{"compound": "clean (111) surface of iridium", "system": "N atom (in H3NSi3; bonded to 3 Si, and to Ir of the surface) of reacted trisilylamine (split into H3NSi3 (on Ir) and 6 × H (on Ir)), 0.98 nm⁻² coverage", "method": "PBEsol ΔSCF on r²SCAN+rVV10 geometries", "remark": "not checked against measurements; other products may be lower", "ΔEB(N 1s) relative to N bound to 3 Si in SiH3(NSi2H6)(g), with the adsorbate-free work function φ added to the Fermi-referenced EB [eV]": -0.68}
{"compound": "a-In–Ga–Zn–O with cation ratio In:Ga:Zn = 5:1:6", "system": "O atom (bonded to 1 In, 1 Ga and 1 Zn; to 2 In, 1 Ga and 1 Zn without the defect; 2.18 Å from the defect) at interstitial H (charge -1; as a hydroxyl; nearest metals Zn at 2.4 Å, In at 2.6 Å, In at 2.8 Å, In at 2.9 Å and In at 3.1 Å)", "method": "LAK on r²SCAN geometries", "remark": "such values missed their lab check; a learned potential made the glass; metals trap two of the electrons, and in HSE06 such forms are almost never as stable as charge +1; includes a lasting rearrangement of the glass", "¹⁷O C_Q [MHz]": -1.92}
{"compound": "pseudomorphic Os on Nb(110)", "method": "r²SCAN+rVV10", "lower principal misfit strain (positive if stretched) (against its own hcp (0001)) [%]": -1.5, "higher principal misfit strain (positive if stretched) (against its own hcp (0001)) [%]": 20.6, "biaxial strain ε vs. bcc (110) at equal volume per atom (tensile > 0) [%]": 8.7}
{"compound": "hafnium mononitride", "space_group": "#225", "system": "substitutional Co on the Hf site", "method": "r2SCAN", "q_Bader(Co) [e]": 0.81, "local magnetic moment on Co [μB]": 1.95, "relaxation volume [Å3]": -2.5, "shortest Co-N interatomic distance [Å]": 2.30}
{"compound": "gas-phase reaction WF4 + NH3 → WF3(NH2) + HF", "method": "transition-state theory on ωB97M(2)//PBE0-D3(BJ)", "remark": "not checked against measurements; the barrier from the reactants' complex may be much higher", "log10(k′/s⁻¹), with k′ the pseudo-first-order rate constant at 100 Pa co-reactant and 200 °C": -4.3, "log10(k′/s⁻¹), with k′ the pseudo-first-order rate constant at 100 Pa co-reactant and 300 °C": -3.0, "log10(k′/s⁻¹), with k′ the pseudo-first-order rate constant at 100 Pa co-reactant and 400 °C": -2.1}
{"compound": "rhombohedral Bi2Te3", "space_group": "R-3m", "system": "interstitial Al", "method": "r²SCAN+rVV10 with HSE06 band edges", "remark": "a lower state may be missing; this method missed its lab check", "most positive thermodynamically stable charge state [e]": 3, "minimum stable charge state [e]": 0.00}
{"compound": "adsorbed Au atom (Au_ad) on free-standing monolayer 1T-SnS2", "method": "r²SCAN+rVV10", "remark": "not checked against measurements", "binding energy of the free neutral atom to the sheet (positive if bound) [eV]": 1.99}
{"compound": "cobalt interstitial in amorphous Si2N2O", "system": "lowest-energy site per supercell, averaged over supercells", "method": "HSE06 on r²SCAN geometries", "remark": "not checked against measurements; a learned potential made the glass; the guest binds to a flaw of the glass in some cells", "transition level ε(2+/+) measured from the VBM [eV]": 1.34, "transition level ε(+/0) measured from the VBM [eV]": 2.31, "transition level ε(0/-) measured from the VBM [eV]": 3.43}
{"compound": "aqueous conversion of [VO(O2)(OH)(H2O)3] (distorted pentagonal bipyramidal, singlet, ligand bound by 2 O) to [VO(HO2)(OH)2] (tetrahedral, singlet, ligand bound by 1 O, protonated at O)", "system": "balanced by liquid water; ligand, in any protonation state: peroxide", "method": "ωB97M-V/SMD//B3LYP-D4 with no outer waters", "remark": "not checked against measurements", "standard Gibbs free energy change at 25 °C [kJ mol⁻¹]": -26.1}
{"compound": "monoclinic HfO2", "space_group": "P21/c", "system": "interstitial C, charge -1, spin 1/2, about C1 symmetry", "method": "r²SCAN on HSE06 geometries", "remark": "this charge is never the stable one", "total carbon spin population [electrons]": 0.59, "total hafnium spin population [electrons]": 0.10, "total oxygen spin population [electrons]": 0.31}
{"compound": "monoclinic HfO2(001) film with Ti3AlC(001) top and bottom electrodes", "system": "Al atom (bonded to 7 Ti at 2.80 to 3.05 Å and 1 Hf at 3.36 Å; in the electrode's outer plane) in a stack", "method": "r2SCAN", "remark": "one small model of the interface; the stack's own moments are left out", "ground-state net Bader charge on the aluminum atom [e]": -1.03}
{"compound": "gaseous SiF3⁺", "system": "singlet, cation of: silicon trifluoride", "method": "ωB97X-D3(BJ)", "distance from the silicon centre to a ligand fluorine atom [Å]": 1.522, "F–Si–F interatomic angle [°]": 120}